Computed values

Pb5SSe4 (space group Immm), +1.2% uniaxial strain along [001]; mBJ; calculated minimum vertical band gap: 1.009 eV